Simulation summary

Task: estimate the r²SCAN+rVV10 result for AgSe6Tl3Zr2 (C2/m, no. 12).
Answer: main component Vzz of the EFG tensor at Ag -2.33 ×10²¹ V/m², asymmetry parameter of the electric field gradient at Ag 0.78, main component Vzz of the EFG tensor at Zr -1.80 ×10²¹ V/m², asymmetry parameter of the electric field gradient at Zr 0.13, Zr quadrupolar coupling magnitude 7.68 MHz and highest nuclear quadrupole resonance frequency of zirconium 2.30 MHz